Task: estimate the ωB97M-V/SMD//B3LYP-D4 with no outer waters result for aqueous [RuF(OH)(H2O)4]⁺ (octahedral, doublet).
Answer: Wiberg bond order from Ru to F 0.49, Wiberg bond order from Ru to hydroxide 0.74, lowest Wiberg bond order from Ru to water 0.26 and highest Wiberg bond order from Ru to water 0.32